First-principles data

formula, symmetry, case, functional, remark, result
alpha-nitrogen (N), -, 4.5 GPa, r2SCAN+rVV10, -, volume per atom 14 Å^3/atom
Cs2SeF2Cl4, I4/mmm, +0.75% uniaxial strain along [110], PET-MAD-S 1.6 (machine-learned potential), -, volume per atom 29 Å^3/atom
orthorhombic BaSrZnF₆, Imm2, -, GW (G0W0 from r2SCAN), -, computed Eg (direct) 8.344 eV
trigonal TiPt₂Se₄Te₂, P3̄m1, uniaxial strain ε = +2% along [112̄0], rVV10, without LO-TO splitting, highest Γ-point phonon frequency 243 cm-1
trigonal AlSiCN, P3m1, "uniaxial [112̄0] strain of -2.4%, laterally clamped", AM05, -, "E_strain 8.718 meV/atom; uniaxial stress (+ tensile, − compressive) -11.20 GPa"
rhombohedral MgHfO₃ (magnesium hafnate), R3̄, cell parameters taken from CdHfO₃, N12-SX, -, computed band gap Eg 6.4 eV
tetragonal Ba₄SbAs, P4/mmm, -, DFT-HSE06, -, volume per atom 43 Å^3/atom
TiNbCAs, P63mc, -, DFT-HSE06, without LO-TO splitting, highest Γ-point phonon frequency 606 cm-1